Computed values

r2SCAN+rVV10 run on Na2TeO4 [I4/mmm] (remark: doubtful: it includes the strain energy of another functional's geometry) finished: formation energy = -1.58 eV/atom; vs experiment: Na2TeO4 (phase not stated): formation enthalpy -1.94 eV/atom (298 K)